r²SCAN with spin–orbit coupling + Boltzmann transport with a constant mean free path run on IrSn4 in I41/acd, r2SCAN structure (remark: the same calculation in r2SCAN missed its lab check) finished: ordinary weak-field Hall coefficient at 295 K (negative if electron-like) (field along a) = -0.021 ×10⁻¹⁰ m³/C, ordinary weak-field Hall coefficient at 295 K (negative if electron-like) (field along c) = -0.052 ×10⁻¹⁰ m³/C, ordinary weak-field Hall coefficient at 295 K (negative if electron-like) (averaged over directions) = -0.031 ×10⁻¹⁰ m³/C
RPBE//rev-vdW-DF2 run on the reaction cyclo[CH(SiI2)CHCHCHCH]* → (Cp)* + SiI2* on Co/Si-terminated CoSi(100) (remark: a bond is so stretched that an adsorbate may be little more than its pieces; the barrier may be far too high, as the path may not begin at the reactant's lowest pose) finished: activation barrier from the adsorbed reactant = 0.72 eV
RPBE on rescaled r²SCAN geometries run on titanium aluminide in P4/mmm, O interstitial migration (remark: not checked against measurements; run without spin, though r2SCAN would give the crystal moments; a lower path may have been missed; reaching this path from the most stable site may cost more) finished: migration barrier for diffusion within the (001) plane (without zero-point energy) = 1.18 eV, migration barrier for diffusion within the (001) plane (with zero-point energy from r2SCAN) = 1.15 eV
optB88-vdW on rev-vdW-DF2 geometries run on bare Mo(110) substrate, ordered monolayer of the phosphonic acid C6H6F9O3P (R-PO(OH)2 → RPO3H* + ½ H2, R = 1H,1H,2H,2H-perfluorohexyl), 2.86 molecules per square nanometre, with 1 in the computational cell (remark: not checked against measurements; noisy by about 0.05 eV) finished: work function of the uncoated surface = 4.84 eV
RPBE//rev-vdW-DF2 run on elementary step CH₃NH₂* + * → CH₃NH* + H* on Co(0001) finished: activation barrier from the adsorbed reactant = 1.33 eV, energy of the transition state relative to the gas-phase reactant = 0.94 eV
PBEsol ΔSCF on r²SCAN geometries run on diamond cubic silicon, Ge–vacancy pair (Ge_Si–V_Si), charge 0, atom: Ge with 3 Si at 2.40 to 2.52 Å, part of the defect (remark: such values missed their lab check; the ground state's spin is unsure; one k-point can split like atoms by about 0.3 eV; less sure, as charge may have moved towards the hole) finished: core-level Ge 2p binding-energy shift (relative to Ge on Si's site at charge 0) = -0.28 eV
r²SCAN+rVV10 run on substrate-free ZrO₂ film with a thickness of 6 cation layers, cut parallel to the (010) plane of the polar Pca21 crystal, polar axis along c, 2 O per surface replaced by 2 F each, per 27 Å² cell (remark: not checked against measurements; it may have no barrier to the lower form; only metastable) finished: surface stress along the cell's 5.08 Å edge (positive if tensile) = 0.27 N/m, surface stress perpendicular to the cell's 5.08 Å edge (positive if tensile) = 1.22 N/m, magnitude of the shear surface stress along the cell's 5.08 Å edge = 0.00 N/m
transition-state theory on r²SCAN+rVV10 run on single Cu adatom on Ru(0001) with W in a quarter of its top layer (remark: not checked against measurements; the added element's arrangement is assumed) finished: rate per path of hopping in the easiest direction (25 °C) = 4.1e+09 s⁻¹, rate per path of hopping in the easiest direction (100 °C) = 1.4e+10 s⁻¹, rate per path of hopping in the easiest direction (250 °C) = 5.8e+10 s⁻¹
ωB97M-V//r²SCAN+rVV10 run on amorphous Al2O3 with 7.2 OH per nm², reaction [C2H3O2]* + MoCp2H2 → H* + [C2H3O2]MoH(C5H5)2* (MoCp2H2 = bis(cyclopentadienyl)dihydridomolybdenum) at a full inhibitor layer of acetic acid (bound by AcOH + OH* → C2H3O2* + H2O; 5.4 per nm²), 1.11 nm² cell (remark: not checked against measurements; a higher saddle may lie on the way; an unconfirmed saddle; one patch of a glass that a learned potential made; other bonds change too; the reference layer relaxed to a lower form; the slab has a lower form) finished: transition-state energy (relative to the separated reactants) = 2.60 eV, activation barrier (from the adsorbed state) = 3.34 eV
DD-r²SCAN + one-dimensional multiphonon theory with HSE06 coupling run on diamond-cubic Ge in Fd-3m, interstitial Mn, net spin 5 μB at charge +2 and 4 μB at charge +1 (remark: the carrier changes its orbital on the way; other routes probably dominate; such values missed their lab check badly, and real capture can be far faster) finished: direct multiphonon capture cross-section at 300 K (hole capture at charge +1) = 1.6e-18 cm²
HSE06 ΔSCF on r²SCAN+rVV10 geometries run on hydroxylated monoclinic HfO2(-111), with 2.3 terminal OH and 2.3 bridging OH per nm², C atom (bonded to 3 H and C) of intact adsorbed BuOH, coverage 0.76 per nm² (remark: not checked against measurements) finished: core-level C 1s binding-energy shift (relative to C bonded to 3 H and C in gaseous BuOH) = -0.15 eV
r²SCAN-D4//PBE0-D3(BJ) run on gas-phase reaction WO2Br2 + H2 → WO2HBr + HBr (remark: not checked against measurements) finished: reaction enthalpy at 298 K = 132.1 kJ/mol